Computed values

Formula & Symmetry & Theory & Result \\
\hline
BaNi$_3$S$_3$ (barium nickel sulfide) & No. 176 & HSE06 hybrid DFT & magnitude of the largest Ni magnetic moment within atomic spheres 0.92 μB \\
KAcRhO$_3$ (potassium actinium rhodium oxide) & No. 12 & HSE06 hybrid DFT & magnitude of the largest Rh magnetic moment within atomic spheres 0.60 μB; magnitude of the largest O magnetic moment within atomic spheres 0.25 μB \\